Relaxed structures from a DFT study of Si3H8 adsorbed on Ni/Si-terminated NiSi(111) precovered with 1.3 iPr-amd per nm²

They can include metastable forms and reference structures, such as a clean host or a free molecule. Learned potentials proposed many of the starting structures, and made any amorphous part.

A slab (C16H42N4Ni56Si67), relaxed in rev-vdW-DF2 with the first 68 atoms held:
185
Lattice="12.7812 0 0 -2.3901 12.0786 0 0 0 30" pbc="T T F"
Si 12.391 1.375 6
Si 5.402 4.395 6
Si 11.195 7.415 6
Si 4.207 10.434 6
Ni 7.761 0.351 6.214
Ni 0.773 3.371 6.214
Ni 6.566 6.391 6.214
Ni -0.422 9.41 6.214
Si 2.795 2.331 6.349
Si 8.588 5.351 6.349
Si 1.6 8.37 6.349
Si 7.393 11.39 6.349
Si 8.068 2.721 6.425
Si 1.08 5.741 6.425
Si 6.873 8.76 6.425
Si -0.115 11.78 6.425
Ni 10.09 1.681 6.56
Ni 3.102 4.701 6.56
Ni 8.895 7.721 6.56
Ni 1.907 10.74 6.56
Si 5.46 0.657 6.774
Si 11.253 3.677 6.774
Si 4.265 6.697 6.774
Si 10.058 9.716 6.774
Ni 4.741 2.824 7.511
Ni 10.534 5.844 7.511
Ni 3.546 8.863 7.511
Ni 9.339 11.883 7.511
Ni 1.213 1.257 7.78
Ni 7.007 4.277 7.78
Ni 0.018 7.296 7.78
Ni 5.811 10.316 7.78
Si 7.483 0.404 8.517
Si 0.494 3.424 8.517
Si 6.288 6.443 8.517
Si -0.701 9.463 8.517
Ni 8.646 2.4 8.731
Ni 1.658 5.42 8.731
Ni 7.451 8.439 8.731
Ni 0.463 11.459 8.731
Si 10.668 1.36 8.866
Si 3.16 1.75 8.942
Si 3.68 4.379 8.866
Si 8.953 4.77 8.942
Si 9.473 7.399 8.866
Si 1.965 7.789 8.942
Si 2.485 10.419 8.866
Si 7.758 10.809 8.942
Ni 5.182 0.71 9.077
Ni 10.975 3.73 9.077
Ni 3.987 6.749 9.077
Ni 9.78 9.769 9.077
Si 6.345 2.706 9.291
Si -0.643 5.725 9.291
Si 5.15 8.745 9.291
Si -1.838 11.765 9.291
Ni -0.167 1.853 10.028
Ni 5.627 4.873 10.028
Ni -1.362 7.892 10.028
Ni 4.432 10.912 10.028
Ni 9.087 0.286 10.296
Ni 2.099 3.305 10.296
Ni 7.892 6.325 10.296
Ni 0.903 9.345 10.296
Si 8.368 2.453 11.033
Si 1.38 5.472 11.033
Si 7.173 8.492 11.033
Si 0.185 11.512 11.033
Ni 3.716 1.453 11.225
Ni 9.526 4.443 11.243
Ni 2.511 7.493 11.287
Ni 8.309 10.492 11.258
Si 5.735 0.394 11.415
Si 11.548 3.377 11.427
Si 4.524 6.396 11.417
Si 9.815 6.824 11.448
Si 10.341 9.434 11.385
Si 2.807 9.89 11.45
Si 11.024 0.781 11.456
Si 4.04 3.802 11.458
Ni 4.811 8.769 11.526
Ni 6.06 2.735 11.557
Ni -0.946 5.744 11.558
Ni -2.127 11.797 11.589
Si 1.441 1.702 11.729
Si 7.234 4.738 11.796
Si 0.224 7.746 11.803
Si 6.007 10.767 11.859
Ni 6.494 6.913 12.507
Ni 7.691 0.891 12.629
Ni 0.714 3.896 12.595
Ni -0.491 9.931 12.556
Ni 9.934 2.316 12.854
Ni 2.944 5.36 12.859
Ni 8.732 8.366 12.862
Ni 1.717 11.469 12.887
Ni 4.577 3.481 13.638
Si 9.186 4.362 13.634
Ni 10.28 6.449 13.638
Ni 3.275 9.48 13.631
Si 8.023 10.432 13.628
Ni 11.519 0.424 13.673
Si 2.142 7.412 13.676
Si 5.214 8.363 13.798
Ni 1.05 1.537 13.887
Si 6.499 2.401 13.913
Si -0.544 5.367 13.889
Si 10.686 8.889 13.936
Si -1.718 11.37 13.949
Si 3.7 11.829 13.908
Si 11.91 2.784 13.973
Ni 6.852 4.662 14.001
Si 4.903 5.842 14.004
Ni -0.194 7.664 14.069
Si 3.5 1.334 14.188
Si 2.369 3.467 14.159
Ni 5.702 10.701 14.16
Si 9.328 0.578 14.295
Si 8.083 6.564 14.253
Si 1.076 9.66 14.283
H 1.555 5.402 15.668
H 0.892 10.1 15.714
H 10.204 2.479 15.848
N 2.402 3.572 15.984
H 5.325 8.725 16.02
N 9.177 0.735 16.101
N 3.548 1.531 16.099
H 2.19 11.853 16.082
N 5.876 10.684 16.166
Si -0.859 7.966 16.261
H 9.167 9.728 16.526
H 6.19 1.589 16.63
C 1.851 4.832 16.567
C 9.823 1.926 16.725
C 3.041 2.619 16.7
H 8.032 3.16 16.698
H -0.205 4.171 16.707
H 3.836 5.726 16.744
H 3.337 9.881 16.733
H 11.087 6.828 16.794
H -1.696 11.126 16.788
C 6.359 11.723 16.813
C 4.317 0.506 16.865
C 5.453 9.437 16.857
H 11.692 0.859 17.048
Si 10.566 9.747 17.068
H 2.479 6.762 17.247
H 0.323 8.047 17.206
C 2.87 5.733 17.274
H 7.477 8.745 17.257
C 5.643 1.039 17.409
C 8.845 2.898 17.391
C 0.559 4.622 17.357
C 4.062 9.528 17.482
C 11.065 1.604 17.564
H 9.384 3.829 17.634
H 6.263 0.188 17.719
H 11.659 2.52 17.674
H 0.18 5.596 17.695
C 6.493 8.748 17.747
H 0.038 11.866 17.712
H 3.748 8.524 17.806
H 6.186 7.697 17.874
H 1.39 10.736 17.875
C 1.115 11.8 17.914
C 3.232 2.84 18.176
H 0.679 3.983 18.243
H 5.519 1.694 18.281
H 8.402 2.518 18.323
H 4.148 3.428 18.34
H 3.039 5.471 18.327
C 6.472 11.74 18.317
H 4.013 10.187 18.362
H 10.837 1.242 18.573
H 2.4 3.399 18.605
H 7.453 11.351 18.628
H 8.756 0.672 18.714
H 3.325 1.901 18.719
H 6.599 9.183 18.749
H 5.704 11.113 18.773
H 3.693 0.06 18.944
Si 10.382 9.551 19.408
H 9.84 8.212 19.8
H 9.468 10.588 19.997
H -1.065 9.715 20.067

A slab (C16H42N4Ni56Si67), relaxed in rev-vdW-DF2 with the first 68 atoms held:
185
Lattice="12.7812 0 0 -2.3901 12.0786 0 0 0 30" pbc="T T F"
Si 12.391 1.375 6
Si 5.402 4.395 6
Si 11.195 7.415 6
Si 4.207 10.434 6
Ni 7.761 0.351 6.214
Ni 0.773 3.371 6.214
Ni 6.566 6.391 6.214
Ni -0.422 9.41 6.214
Si 2.795 2.331 6.349
Si 8.588 5.351 6.349
Si 1.6 8.37 6.349
Si 7.393 11.39 6.349
Si 8.068 2.721 6.425
Si 1.08 5.741 6.425
Si 6.873 8.76 6.425
Si -0.115 11.78 6.425
Ni 10.09 1.681 6.56
Ni 3.102 4.701 6.56
Ni 8.895 7.721 6.56
Ni 1.907 10.74 6.56
Si 5.46 0.657 6.774
Si 11.253 3.677 6.774
Si 4.265 6.697 6.774
Si 10.058 9.716 6.774
Ni 4.741 2.824 7.511
Ni 10.534 5.844 7.511
Ni 3.546 8.863 7.511
Ni 9.339 11.883 7.511
Ni 1.213 1.257 7.78
Ni 7.007 4.277 7.78
Ni 0.018 7.296 7.78
Ni 5.811 10.316 7.78
Si 7.483 0.404 8.517
Si 0.494 3.424 8.517
Si 6.288 6.443 8.517
Si -0.701 9.463 8.517
Ni 8.646 2.4 8.731
Ni 1.658 5.42 8.731
Ni 7.451 8.439 8.731
Ni 0.463 11.459 8.731
Si 10.668 1.36 8.866
Si 3.16 1.75 8.942
Si 3.68 4.379 8.866
Si 8.953 4.77 8.942
Si 9.473 7.399 8.866
Si 1.965 7.789 8.942
Si 2.485 10.419 8.866
Si 7.758 10.809 8.942
Ni 5.182 0.71 9.077
Ni 10.975 3.73 9.077
Ni 3.987 6.749 9.077
Ni 9.78 9.769 9.077
Si 6.345 2.706 9.291
Si -0.643 5.725 9.291
Si 5.15 8.745 9.291
Si -1.838 11.765 9.291
Ni -0.167 1.853 10.028
Ni 5.627 4.873 10.028
Ni -1.362 7.892 10.028
Ni 4.432 10.912 10.028
Ni 9.087 0.286 10.296
Ni 2.099 3.305 10.296
Ni 7.892 6.325 10.296
Ni 0.903 9.345 10.296
Si 8.368 2.453 11.033
Si 1.38 5.472 11.033
Si 7.173 8.492 11.033
Si 0.185 11.512 11.033
Ni 3.736 1.419 11.213
Ni 9.518 4.439 11.216
Ni 8.322 10.496 11.237
Ni 2.507 7.482 11.266
Si 5.777 0.391 11.4
Si 11.544 3.386 11.404
Si 4.528 6.394 11.417
Si 10.355 9.439 11.41
Si 2.832 9.86 11.438
Si 11.024 0.787 11.468
Si 4.02 3.794 11.497
Ni -0.962 5.751 11.53
Si 9.81 6.824 11.472
Ni 4.828 8.763 11.528
Ni 6.056 2.75 11.574
Ni -2.125 11.805 11.591
Si 1.444 1.731 11.794
Si 7.233 4.745 11.795
Si 0.211 7.762 11.88
Si 6.02 10.77 11.855
Ni 0.712 3.921 12.529
Ni 6.494 6.921 12.517
Ni 7.708 0.914 12.604
Ni -0.498 9.977 12.621
Ni 9.95 2.373 12.842
Ni 8.726 8.384 12.85
Ni 1.775 11.428 12.829
Ni 2.94 5.375 12.874
Si 3.422 1.419 13.581
Si 9.209 4.433 13.598
Si 8.088 10.5 13.598
Ni 11.52 0.513 13.705
Ni 4.518 3.506 13.713
Ni 10.311 6.526 13.688
Si 2.241 7.462 13.654
Ni 3.336 9.542 13.659
Si -0.495 5.439 13.827
Si 5.243 8.393 13.816
Si 6.452 2.388 13.942
Si 3.743 11.896 13.948
Ni 1.067 1.652 13.992
Si 11.915 2.884 13.991
Ni 6.852 4.665 13.993
Si 4.908 5.877 14.028
Si 10.665 8.903 13.976
Si -1.731 11.457 13.974
Ni 5.764 10.739 14.143
Ni -0.074 7.784 14.183
Si 9.313 0.66 14.265
Si 2.291 3.574 14.291
Si 8.083 6.583 14.282
Si 1.144 9.743 14.282
H 9.523 2.824 15.735
H 1.236 12.022 15.67
H 6.331 8.686 15.864
N 9.07 0.869 16.056
H -1.241 6.292 16.118
N 0.908 10.051 16.055
N 6.163 10.703 16.123
N -0.106 7.979 16.186
H 1.042 5.559 16.529
C 9.35 2.21 16.636
C 1.178 11.418 16.592
H 7.232 2.715 16.746
H 3.621 5.394 16.74
C 6.267 9.357 16.745
H 3.346 11.177 16.665
C 0.398 9.026 16.804
H 4.127 8.998 16.823
C 6.471 11.806 16.776
H 4.581 3.139 16.888
C -0.682 6.818 16.91
H -0.949 11.757 16.947
H 11.457 1.746 16.968
H 8.426 9.508 16.958
C 8.151 2.854 17.336
C 2.537 11.598 17.279
H 5.119 0.598 17.398
H 2.496 1.037 17.371
H 8.329 3.939 17.416
C 0.399 5.843 17.377
C 0.021 12.019 17.398
C 10.642 2.301 17.456
H 10.949 3.357 17.513
H 7.717 7.985 17.543
C 5.003 8.914 17.484
C 7.57 9.076 17.502
H 10.392 7.966 17.627
Si 3.967 4.264 17.654
H -0.063 4.925 17.772
H 5.109 7.856 17.772
C 11.031 7.136 17.965
H 10.386 6.25 18.078
H 1.046 6.26 18.165
H 2.729 3.768 18.335
C 0.471 9.123 18.309
H 2.588 11.142 18.28
C 6.616 11.846 18.275
H 7.981 2.47 18.352
H 4.808 9.496 18.398
H 10.524 1.938 18.487
H 7.581 9.45 18.535
H 0.024 11.71 18.452
H 1.275 9.794 18.617
H 7.675 11.796 18.566
H 8.594 0.698 18.677
H 6.746 5.474 18.702
H 0.666 8.139 18.745
H -0.472 9.498 18.729
H 6.087 11.013 18.742
H -1.35 7.377 18.958
Si 5.478 4.96 19.311
H 6.127 1.895 19.948
H 4.895 6.071 20.133
Si 5.936 3.152 20.737
H 7.165 3.367 21.562
H 4.782 2.934 21.662

A slab (C16H42N4Ni56Si67), relaxed in rev-vdW-DF2 with the first 68 atoms held:
185
Lattice="12.7812 0 0 -2.3901 12.0786 0 0 0 30" pbc="T T F"
Si 12.391 1.375 6
Si 5.402 4.395 6
Si 11.195 7.415 6
Si 4.207 10.434 6
Ni 7.761 0.351 6.214
Ni 0.773 3.371 6.214
Ni 6.566 6.391 6.214
Ni -0.422 9.41 6.214
Si 2.795 2.331 6.349
Si 8.588 5.351 6.349
Si 1.6 8.37 6.349
Si 7.393 11.39 6.349
Si 8.068 2.721 6.425
Si 1.08 5.741 6.425
Si 6.873 8.76 6.425
Si -0.115 11.78 6.425
Ni 10.09 1.681 6.56
Ni 3.102 4.701 6.56
Ni 8.895 7.721 6.56
Ni 1.907 10.74 6.56
Si 5.46 0.657 6.774
Si 11.253 3.677 6.774
Si 4.265 6.697 6.774
Si 10.058 9.716 6.774
Ni 4.741 2.824 7.511
Ni 10.534 5.844 7.511
Ni 3.546 8.863 7.511
Ni 9.339 11.883 7.511
Ni 1.213 1.257 7.78
Ni 7.007 4.277 7.78
Ni 0.018 7.296 7.78
Ni 5.811 10.316 7.78
Si 7.483 0.404 8.517
Si 0.494 3.424 8.517
Si 6.288 6.443 8.517
Si -0.701 9.463 8.517
Ni 8.646 2.4 8.731
Ni 1.658 5.42 8.731
Ni 7.451 8.439 8.731
Ni 0.463 11.459 8.731
Si 10.668 1.36 8.866
Si 3.16 1.75 8.942
Si 3.68 4.379 8.866
Si 8.953 4.77 8.942
Si 9.473 7.399 8.866
Si 1.965 7.789 8.942
Si 2.485 10.419 8.866
Si 7.758 10.809 8.942
Ni 5.182 0.71 9.077
Ni 10.975 3.73 9.077
Ni 3.987 6.749 9.077
Ni 9.78 9.769 9.077
Si 6.345 2.706 9.291
Si -0.643 5.725 9.291
Si 5.15 8.745 9.291
Si -1.838 11.765 9.291
Ni -0.167 1.853 10.028
Ni 5.627 4.873 10.028
Ni -1.362 7.892 10.028
Ni 4.432 10.912 10.028
Ni 9.087 0.286 10.296
Ni 2.099 3.305 10.296
Ni 7.892 6.325 10.296
Ni 0.903 9.345 10.296
Si 8.368 2.453 11.033
Si 1.38 5.472 11.033
Si 7.173 8.492 11.033
Si 0.185 11.512 11.033
Ni 3.727 1.421 11.228
Ni 9.495 4.47 11.245
Ni 2.531 7.478 11.248
Ni 8.316 10.497 11.262
Si 5.753 0.367 11.396
Si 11.543 3.406 11.387
Si 4.569 6.414 11.419
Si 9.815 6.848 11.444
Si 10.356 9.448 11.413
Si 11.022 0.791 11.451
Ni 6.034 2.733 11.537
Si 4.02 3.808 11.465
Ni -0.961 5.758 11.528
Si 2.837 9.848 11.459
Ni 4.848 8.764 11.566
Ni -2.136 11.811 11.579
Si 1.438 1.728 11.789
Si 6.019 10.778 11.845
Si 7.196 4.75 11.879
Si 0.231 7.757 11.86
Ni 7.696 0.902 12.536
Ni 0.711 3.906 12.518
Ni -0.483 9.969 12.598
Ni 6.49 6.97 12.662
Ni 9.956 2.393 12.762
Ni 1.763 11.427 12.848
Ni 2.938 5.363 12.854
Ni 8.751 8.41 12.865
Si 3.39 1.397 13.604
Si 9.241 4.427 13.62
Ni 10.342 6.519 13.645
Si 2.294 7.48 13.614
Si 7.992 10.505 13.645
Ni 11.474 0.503 13.687
Ni 4.508 3.479 13.669
Ni 3.33 9.563 13.691
Si 6.481 2.392 13.845
Si -0.535 5.37 13.822
Si 5.314 8.527 13.936
Si -1.777 11.439 13.926
Ni 1.035 1.638 13.977
Si 11.878 2.857 14.007
Si 4.878 5.859 13.973
Si 10.729 8.876 13.967
Si 3.724 11.947 13.969
Ni -0.026 7.714 14.146
Ni 6.902 4.713 14.185
Ni 5.698 10.818 14.155
Si 9.264 0.76 14.252
Si 2.283 3.552 14.278
Si 8.16 6.662 14.292
Si 1.106 9.739 14.281
H 9.034 1.464 15.563
H 0.683 11.966 15.709
H 0.665 5.683 15.872
H 8.199 8.829 15.903
N 0.747 9.961 16.049
N 8.101 6.791 16.088
N 0.391 7.691 16.131
H 5.946 2.996 16.174
N 7.002 4.754 16.196
Si 5.595 11.405 16.396
C 0.652 11.336 16.615
H 7.123 0.525 16.657
H 10.396 3.035 16.724
H 4.402 4.802 16.707
C 0.587 6.355 16.75
C 8.277 8.118 16.747
H 10.454 8.099 16.678
H -1.53 11.236 16.693
C 7.666 5.707 16.808
C 0.632 8.811 16.779
H 11.253 5.875 16.886
H 2.74 6.622 16.923
H 8.773 11.267 16.875
C 6.257 3.711 16.954
H 2.791 11.457 17.001
H 6.147 8.276 17.134
H 4.921 10.324 17.209
H 1.562 0.658 17.32
C -0.693 11.645 17.28
C 9.65 8.378 17.375
H 4.241 0.794 17.527
C 4.97 4.314 17.513
H 2.117 5.073 17.536
C -0.632 5.857 17.526
C 1.916 6.154 17.484
C 1.847 11.772 17.464
H 7.992 2.567 17.619
H 9.739 9.455 17.586
Si 7.622 11.955 17.552
C 7.097 8.423 17.67
Si 10.757 2.098 17.835
H -0.456 4.815 17.835
H 4.338 3.521 17.944
H 12.25 2.118 17.98
C 7.003 2.866 17.992
H 7.143 9.465 18.003
H 6.427 1.943 18.15
H 5.166 5.061 18.299
C 8.075 5.598 18.258
H 9.816 7.845 18.322
C 0.831 8.875 18.27
H -0.773 11.264 18.309
H 8.732 4.724 18.363
H -0.839 6.45 18.429
H 1.926 6.541 18.512
H 1.905 8.945 18.502
H 1.817 11.38 18.49
H 8.636 6.468 18.589
H 7.082 7.808 18.579
H 0.347 9.762 18.685
H 0.417 7.998 18.769
H 7.216 5.46 18.926
H 7.118 3.351 18.968
H 7.616 11.411 18.96
H 10.195 2.684 19.099

A slab (C16H42N4Ni56Si67), relaxed in rev-vdW-DF2 with the first 68 atoms held:
185
Lattice="12.7812 0 0 -2.3901 12.0786 0 0 0 30" pbc="T T F"
Si 12.391 1.375 6
Si 5.402 4.395 6
Si 11.195 7.415 6
Si 4.207 10.434 6
Ni 7.761 0.351 6.214
Ni 0.773 3.371 6.214
Ni 6.566 6.391 6.214
Ni -0.422 9.41 6.214
Si 2.795 2.331 6.349
Si 8.588 5.351 6.349
Si 1.6 8.37 6.349
Si 7.393 11.39 6.349
Si 8.068 2.721 6.425
Si 1.08 5.741 6.425
Si 6.873 8.76 6.425
Si -0.115 11.78 6.425
Ni 10.09 1.681 6.56
Ni 3.102 4.701 6.56
Ni 8.895 7.721 6.56
Ni 1.907 10.74 6.56
Si 5.46 0.657 6.774
Si 11.253 3.677 6.774
Si 4.265 6.697 6.774
Si 10.058 9.716 6.774
Ni 4.741 2.824 7.511
Ni 10.534 5.844 7.511
Ni 3.546 8.863 7.511
Ni 9.339 11.883 7.511
Ni 1.213 1.257 7.78
Ni 7.007 4.277 7.78
Ni 0.018 7.296 7.78
Ni 5.811 10.316 7.78
Si 7.483 0.404 8.517
Si 0.494 3.424 8.517
Si 6.288 6.443 8.517
Si -0.701 9.463 8.517
Ni 8.646 2.4 8.731
Ni 1.658 5.42 8.731
Ni 7.451 8.439 8.731
Ni 0.463 11.459 8.731
Si 10.668 1.36 8.866
Si 3.16 1.75 8.942
Si 3.68 4.379 8.866
Si 8.953 4.77 8.942
Si 9.473 7.399 8.866
Si 1.965 7.789 8.942
Si 2.485 10.419 8.866
Si 7.758 10.809 8.942
Ni 5.182 0.71 9.077
Ni 10.975 3.73 9.077
Ni 3.987 6.749 9.077
Ni 9.78 9.769 9.077
Si 6.345 2.706 9.291
Si -0.643 5.725 9.291
Si 5.15 8.745 9.291
Si -1.838 11.765 9.291
Ni -0.167 1.853 10.028
Ni 5.627 4.873 10.028
Ni -1.362 7.892 10.028
Ni 4.432 10.912 10.028
Ni 9.087 0.286 10.296
Ni 2.099 3.305 10.296
Ni 7.892 6.325 10.296
Ni 0.903 9.345 10.296
Si 8.368 2.453 11.033
Si 1.38 5.472 11.033
Si 7.173 8.492 11.033
Si 0.185 11.512 11.033
Ni 3.736 1.419 11.212
Ni 9.518 4.439 11.216
Ni 8.321 10.496 11.238
Ni 2.506 7.483 11.267
Si 5.777 0.391 11.4
Si 11.544 3.386 11.404
Si 4.528 6.394 11.417
Si 10.354 9.439 11.409
Si 2.832 9.86 11.439
Si 11.024 0.787 11.468
Si 4.02 3.795 11.498
Ni -0.961 5.752 11.53
Si 9.81 6.824 11.473
Ni 4.827 8.764 11.528
Ni 6.056 2.751 11.575
Ni -2.125 11.805 11.59
Si 1.443 1.731 11.794
Si 7.232 4.746 11.796
Si 0.21 7.763 11.881
Si 6.019 10.771 11.855
Ni 0.712 3.921 12.529
Ni 6.494 6.922 12.518
Ni 7.708 0.914 12.605
Ni -0.499 9.977 12.62
Ni 9.949 2.374 12.842
Ni 8.726 8.384 12.85
Ni 1.774 11.429 12.828
Ni 2.939 5.376 12.874
Si 3.422 1.421 13.579
Si 9.209 4.434 13.599
Si 8.086 10.5 13.601
Ni 11.52 0.513 13.705
Ni 4.518 3.508 13.714
Ni 10.312 6.526 13.688
Si 2.24 7.464 13.655
Ni 3.335 9.543 13.659
Si -0.494 5.441 13.828
Si 5.245 8.396 13.815
Si 6.452 2.39 13.943
Si 3.74 11.898 13.948
Ni 1.067 1.653 13.991
Si 11.915 2.885 13.989
Ni 6.852 4.667 13.994
Si 4.908 5.878 14.027
Si 10.665 8.904 13.975
Si -1.731 11.459 13.972
Ni 5.762 10.742 14.143
Ni -0.074 7.786 14.184
Si 9.313 0.661 14.266
Si 2.29 3.575 14.292
Si 8.083 6.585 14.283
Si 1.142 9.746 14.283
H 9.574 2.817 15.735
H 1.201 12.034 15.66
H 6.29 8.694 15.882
N 9.07 0.875 16.057
H -1.238 6.292 16.117
N 0.898 10.06 16.054
N 6.139 10.713 16.127
N -0.113 7.987 16.187
C 9.381 2.209 16.637
H 1.04 5.571 16.56
C 1.145 11.434 16.585
H 3.626 5.411 16.731
H 3.317 11.237 16.672
H 7.272 2.749 16.756
C 0.383 9.037 16.804
H 4.066 9.045 16.785
C 6.212 9.371 16.757
C 6.448 11.817 16.778
H 4.594 3.159 16.875
C -0.692 6.828 16.912
H -0.99 11.737 16.933
H 11.477 1.697 16.966
H 8.367 9.501 17.028
H 2.427 1.044 17.335
C 8.199 2.889 17.333
C 2.495 11.638 17.282
H 5.055 0.642 17.405
H 8.391 3.972 17.384
C 0.388 5.862 17.399
C -0.025 12.025 17.38
C 10.674 2.266 17.459
H 11.003 3.315 17.525
C 4.925 8.947 17.467
C 7.492 9.078 17.549
Si 3.973 4.279 17.642
H 7.628 7.985 17.594
H 10.362 7.967 17.592
H -0.075 4.945 17.797
H 5.007 7.887 17.756
C 11.006 7.149 17.95
H 10.368 6.258 18.067
H 1.025 6.287 18.19
H 2.734 3.777 18.317
C 0.444 9.143 18.309
H 2.549 11.18 18.281
C 6.561 11.863 18.28
H 8.034 2.533 18.36
H 4.717 9.532 18.375
H -0.017 11.733 18.439
H 10.549 1.895 18.486
H 7.479 9.451 18.582
H 1.244 9.818 18.619
H 7.612 11.788 18.595
H 8.552 0.727 18.666
H 6.754 5.471 18.71
H -0.504 9.521 18.718
H 6.001 11.046 18.739
H 0.635 8.163 18.753
H -1.391 7.409 18.945
Si 5.475 4.972 19.309
H 6.197 1.928 19.957
H 4.894 6.092 20.12
Si 5.898 3.165 20.745
H 4.686 2.889 21.576
H 7.051 3.413 21.664

A slab (C16H42N4Ni56Si67), relaxed in rev-vdW-DF2 with the first 68 atoms held:
185
Lattice="12.7812 0 0 -2.3901 12.0786 0 0 0 32.5" pbc="T T F"
Si 12.391 1.375 6
Si 5.402 4.395 6
Si 11.195 7.415 6
Si 4.207 10.434 6
Ni 7.761 0.351 6.214
Ni 0.773 3.371 6.214
Ni 6.566 6.391 6.214
Ni -0.422 9.41 6.214
Si 2.795 2.331 6.349
Si 8.588 5.351 6.349
Si 1.6 8.37 6.349
Si 7.393 11.39 6.349
Si 8.068 2.721 6.425
Si 1.08 5.741 6.425
Si 6.873 8.76 6.425
Si -0.115 11.78 6.425
Ni 10.09 1.681 6.56
Ni 3.102 4.701 6.56
Ni 8.895 7.721 6.56
Ni 1.907 10.74 6.56
Si 5.46 0.657 6.774
Si 11.253 3.677 6.774
Si 4.265 6.697 6.774
Si 10.058 9.716 6.774
Ni 4.741 2.824 7.511
Ni 10.534 5.844 7.511
Ni 3.546 8.863 7.511
Ni 9.339 11.883 7.511
Ni 1.213 1.257 7.78
Ni 7.007 4.277 7.78
Ni 0.018 7.296 7.78
Ni 5.811 10.316 7.78
Si 7.483 0.404 8.517
Si 0.494 3.424 8.517
Si 6.288 6.443 8.517
Si -0.701 9.463 8.517
Ni 8.646 2.4 8.731
Ni 1.658 5.42 8.731
Ni 7.451 8.439 8.731
Ni 0.463 11.459 8.731
Si 10.668 1.36 8.866
Si 3.16 1.75 8.942
Si 3.68 4.379 8.866
Si 8.953 4.77 8.942
Si 9.473 7.399 8.866
Si 1.965 7.789 8.942
Si 2.485 10.419 8.866
Si 7.758 10.809 8.942
Ni 5.182 0.71 9.077
Ni 10.975 3.73 9.077
Ni 3.987 6.749 9.077
Ni 9.78 9.769 9.077
Si 6.345 2.706 9.291
Si -0.643 5.725 9.291
Si 5.15 8.745 9.291
Si -1.838 11.765 9.291
Ni -0.167 1.853 10.028
Ni 5.627 4.873 10.028
Ni -1.362 7.892 10.028
Ni 4.432 10.912 10.028
Ni 9.087 0.286 10.296
Ni 2.099 3.305 10.296
Ni 7.892 6.325 10.296
Ni 0.903 9.345 10.296
Si 8.368 2.453 11.033
Si 1.38 5.472 11.033
Si 7.173 8.492 11.033
Si 0.185 11.512 11.033
Ni 3.734 1.419 11.212
Ni 9.517 4.439 11.216
Ni 8.322 10.496 11.236
Ni 2.508 7.481 11.26
Si 5.776 0.392 11.399
Si 11.544 3.386 11.404
Si 4.528 6.393 11.418
Si 10.355 9.44 11.412
Si 2.831 9.859 11.438
Si 11.023 0.788 11.471
Si 4.019 3.793 11.507
Ni -0.962 5.752 11.53
Si 9.81 6.825 11.475
Ni 4.828 8.763 11.529
Ni 6.053 2.753 11.575
Ni -2.125 11.806 11.594
Si 1.445 1.731 11.794
Si 7.231 4.747 11.795
Si 0.212 7.762 11.878
Si 6.019 10.773 11.853
Ni 0.712 3.919 12.528
Ni 6.492 6.923 12.522
Ni 7.705 0.918 12.603
Ni -0.496 9.976 12.62
Ni 9.949 2.379 12.843
Ni 1.775 11.429 12.829
Ni 2.939 5.377 12.875
Ni 8.729 8.388 12.852
Si 3.424 1.42 13.581
Si 9.209 4.439 13.597
Si 2.25 7.468 13.644
Si 8.085 10.505 13.594
Ni 11.515 0.515 13.712
Ni 4.512 3.517 13.736
Ni 10.312 6.53 13.692
Ni 3.336 9.549 13.658
Si -0.504 5.431 13.825
Si 5.24 8.396 13.819
Si 6.443 2.392 13.939
Si 3.742 11.902 13.949
Ni 1.066 1.65 13.992
Si 11.912 2.885 13.995
Ni 6.85 4.67 13.992
Si 4.904 5.882 14.037
Si 10.674 8.899 13.984
Si -1.738 11.453 13.979
Ni 5.764 10.744 14.138
Ni -0.063 7.776 14.181
Si 9.305 0.674 14.262
Si 2.29 3.568 14.291
Si 8.084 6.588 14.284
Si 1.143 9.742 14.279
H 9.247 2.885 15.726
H 1.23 12.008 15.676
H 6.426 8.706 15.83
N 9.035 0.89 16.048
H -1.05 6.174 16.132
N 0.916 10.035 16.055
N 6.199 10.713 16.114
N -0.027 7.932 16.191
H 1.297 5.613 16.537
C 9.162 2.253 16.628
C 1.18 11.4 16.595
C 6.365 9.368 16.717
H 3.348 11.161 16.661
H 6.996 2.447 16.793
C 0.452 8.991 16.808
H 4.236 8.982 16.841
C 6.49 11.819 16.767
H 11.315 2.052 16.919
C -0.52 6.737 16.919
H 8.519 9.622 16.896
H -0.947 11.732 16.948
C 7.9 2.742 17.347
C 2.541 11.584 17.277
H 5.124 0.585 17.388
H 2.494 1.009 17.393
C 10.447 2.498 17.428
H 7.915 3.843 17.382
C 0.62 5.826 17.38
H 7.903 8.042 17.421
C 7.697 9.123 17.437
C 0.02 11.99 17.406
H 10.62 3.584 17.495
C 5.128 8.89 17.48
H 10.486 7.777 17.637
H 0.213 4.867 17.735
H 5.247 7.825 17.735
C 11.179 6.992 17.978
H 10.592 6.067 18.099
H 1.221 6.26 18.194
C 0.535 9.087 18.312
H 2.598 11.134 18.28
C 6.693 11.854 18.26
H 7.816 2.379 18.382
H 4.95 9.45 18.41
H 10.396 2.107 18.454
H 7.711 9.451 18.486
H 0.018 11.666 18.456
H 7.767 11.85 18.501
H 1.314 9.787 18.618
H 8.651 0.685 18.687
H 7.758 6.031 18.685
H 0.766 8.11 18.746
H -0.421 9.427 18.736
H 6.222 10.995 18.744
H -1.215 7.265 18.969
H 4.495 5.898 20.242
Si 7.684 5.943 20.173
H 7.965 4.533 20.581
H 5.405 8.082 20.748
H 8.741 6.823 20.761
Si 5.584 6.613 20.98
Si 5.39 6.172 23.275
H 5.577 4.713 23.533
H 4.046 6.576 23.788
H 6.434 6.922 24.037
